| Formula | System | Theory | Remark | Lower limit of log10 of the uptake-rate ratio Ru(0001)/SiO2 at 550 °C | Upper estimate of log10 of the uptake rate on Ru(0001) relative to SiO2 at 550 °C |
|---|---|---|---|---|---|
| bare Ru(0001) vs. a-SiO2 (4.1 OH/nm²) | initial uptake of TaCl5 after the inhibitor aniline (100 Pa; a full layer wherever it stays), 10 Pa precursor partial pressure | transition-state theory on optB88-vdW//r²SCAN+rVV10 (no better than guessing on published processes) | r2SCAN+rVV10 missed its lab check on sticking probabilities; first steps on ideal surfaces, not a film's selectivity; one patch of a glass that a learned potential made; the limits are for a further step that takes 1 s or no time; the slab has a lower form; this approach missed its lab check on selectivity; uptake on Ru(0001) may be too high | -1.4 | 0.2 |